DFT results

When a neutral vacant Si site in monoclinic LuO7ScSi2 (C2) (33 atoms/cell) is calculated with PBE0 (remark: doubtful), the calculated widest gap near the Fermi level is 3.467 eV.
We ran r2SCAN+D3(BJ) on a sheet of ScSbSeTe2 (R3m) (1 layer) and found that its cleavage energy is 0.36 J/m².